First-principles data

Q: What does r2SCAN+rVV10 give for the band of the symmetric N-H stretch of weakly hydrogen-bonded NH2 bonded to Si (the higher in wavenumber of 2 such; 4 modes per cell) on NH₂-terminated α-cristobalite SiO₂(101) (4.9 NH₂/nm²) (in-plane cell area of 1.6 nm²) (remark: such values missed their lab check in r2SCAN+rVV10; one of several forms of this termination)?
A: The harmonic wavenumber (intensity-weighted mean) is 3465 cm-1 and the harmonic wavenumber with D in place of H is 2512 cm-1.

Q: What does RPBE at r2SCAN's lattice give for the carbon–scandium complex (C_O–Sc_Hf) in ferroelectric orthorhombic hafnium(IV) oxide (charge -1, at a 3-fold site of O, C1 symmetry, local vibrational mode: the only one) (remark: its lab check passed, but had no case like this; the structure may be metastable in r2SCAN; may lie within the host's longitudinal optical band)?
A: The harmonic wavenumber is 795 cm-1.